Computed values

HSE06 run on monoclinic BaO6Br2 (C2/c), (110) surface plane, d_slab = 12.3 Å finished: E_surf = 0.2 J/m^2
PBEsol+DMFT run on TlSe-type In0.5Ga0.5Te (I4/mcm), gallium-site rhodium, 1 in every 8 substituted finished: maximum dynamically screened moment of a d shell in the paramagnetic state = 0.106 μ_B, maximum equal-time d-shell moment = 1.083 μ_B
SOGGA run on triclinic Ga6Al2N5As3 (P1), neutral gallium-on-aluminum antisite defect (next to 4 N), supercell of 32 atoms finished: electronic DOS in a window of about ±0.4 eV centered on the Fermi energy = 0.061 states/eV per atom
r²SCAN run on Ti6In2O (P-3m1), (10-10) surface, 20.3 Å film finished: electronic DOS in a window of about ±0.2 eV centered on the Fermi energy = 1.037 states/eV per atom
mBEEF run on L12 PtNi3 (Pm-3m) finished: electronic DOS in a window of about ±0.4 eV centered on the Fermi energy = 1.067 states/eV per atom, spin polarisation near the Fermi level = -69.07 %, largest atomic spin magnetic moment = 0.887 μ_B
PET-MAD-S 1.6 (machine-learned potential) run on tetragonal HfNb2N (P4/nmm) finished: G_VRH = 57.18 GPa, E_VRH = 153.4 GPa, elastic tensor component C11 = 270.6 GPa, elastic tensor component C12 = 110.6 GPa, elastic tensor component C13 = 119.2 GPa, elastic tensor component C33 = 220.4 GPa
MS0 run on Sc4BiTeSe2 (I-4m2) (remark: doubtful: it includes the strain energy of another functional's geometry) finished: formation energy per atom = -1.3 eV atom⁻¹
MACE-MPA-0+D3(BJ) (machine-learned potential) run on chalcopyrite AgAlS2, aluminum-site tellurium, 1 in every 10 substituted finished: ΔE_sub = 4.2 eV
r²SCAN run on monoclinic YNi4Zn8 (C2/m), nickel-site palladium, 1 in every 8 substituted finished: electronic DOS in a window of about ±0.4 eV centered on the Fermi energy = 0.482 states/eV per atom
r²SCAN run on tetragonal Ba4Rh2Ag (I-42d), silver-site copper, 1 in every 4 substituted finished: electronic DOS in a window of about ±0.4 eV centered on the Fermi energy = 0.487 states/eV per atom
HSE06 run on monoclinic Co3Cu2 (Cm), copper-site platinum (next to 10 Co and 2 Cu), 1 in every 12 substituted (remark: doubtful: it includes the strain energy of another functional's geometry) finished: ΔE_sub = -1.3 eV
LDA run on cubic Mg3Co4Si4 (I-43m), magnesium-site cadmium, 1 in every 12 substituted finished: electronic DOS in a window of about ±0.4 eV centered on the Fermi energy = 0.414 states/eV per atom
HSE06 run on orthorhombic Pb2SnS3 (Imm2), (100) surface plane, d_slab = 8.3 Å finished: average nearest-neighbor distance = 2.715 Å, film thickness measured between the outermost atomic centers = 6.465 Å, separation of the closest pair of atoms = 2.666 Å
PBEsol run on LaYNi2Ge4 (Amm2) finished: electronic DOS in a window of about ±0.2 eV centered on the Fermi energy = 0.432 states/eV per atom, G_VRH = 53.37 GPa, E_VRH = 137.5 GPa, Poisson's ratio ν_H in the Hill approximation = 0.288, longitudinal wave speed c_L in a polycrystal = 4.946 km s⁻¹, speed of sound (shear waves, polycrystal) = 2.700 km s⁻¹
PBEsol run on hexagonal Hf6PtAl2 (P-62m), neutral hydrogen interstitial defect, 27-atom simulation cell, with respect to the elemental phases finished: formation energy E_f = -0.8 eV
r²SCAN+rVV10 run on angelellite (Fe4As2O11) (P-1), iron-site tin (site 2 of 2), 1 in every 8 substituted (remark: not the ground state; doubtful: it includes the strain energy of another functional's geometry) finished: ΔE_sub = -0.4 eV
vdW-DF-C09 run on LiCdInSe3 (Cm), (010) surface, 10.5 Å film finished: VBM depth below vacuum = 5.9 eV
PBEsol run on tetragonal ScPd14Ag (P4/mmm), neutral oxygen interstitial defect, supercell of 32 atoms finished: electronic DOS in a window of about ±0.4 eV centered on the Fermi energy = 1.159 states/eV per atom
HSE06+D3(BJ) run on monoclinic PtBr2I2 (C2/m), platinum-site chromium, 1 in every 5 substituted (remark: doubtful: the moment doesn't fit the electron count, so bands are partly filled on this k-mesh) finished: calculated widest band gap in the vicinity of the Fermi level = 0.912 eV, calculated energy gap between occupied and unoccupied states = 0.000 eV, total magnetic moment per cell = 2.75 μ_B, largest atomic spin magnetic moment = 3.060 μ_B
PET-OMat-S (machine-learned potential) run on TiMnAl2 (P4/mmm) finished: G_VRH = 75.98 GPa, E_VRH = 187.4 GPa, elastic tensor component C11 = 225.6 GPa, elastic tensor component C12 = 45.22 GPa, elastic tensor component C13 = 89.69 GPa, elastic tensor component C33 = 155.0 GPa
rev-vdW-DF2 run on monoclinic ordered WS0.5Te1.5 (Pm) finished: electronic DOS in a window of about ±0.4 eV centered on the Fermi energy = 0.274 states/eV per atom
r²SCAN run on YIr2GaSi (P4/nmm), (100) surface, 6.1 Å film finished: E_surf = 1.8 J/m^2
HSE06 run on monoclinic SrV2O6 (C2/m), (010) surface plane, d_slab = 7.3 Å (remark: doubtful: it includes the strain energy of another functional's geometry) finished: E_surf = 0.5 J/m^2
HSE06 run on rock-salt HfC (Fm-3m), Sb substituting for Hf, 1 in 16 finished: electronic DOS in a window of about ±0.4 eV centered on the Fermi energy = 0.112 states/eV per atom